First-principles data

Crystal, Symmetry, Case, Functional, Result
AlInGaN₃, No. 12, -, MACE-MPA-0 (machine-learned potential), volume per atom 10 Å^3/atom
ordered Hf₀.₅Zr₀.₅O₂(001) slab, No. 4, 15.7-Å-thick slab, PET-MAD-S 1.6+D3(BJ) (machine-learned potential), specific surface energy 3.1 J m-2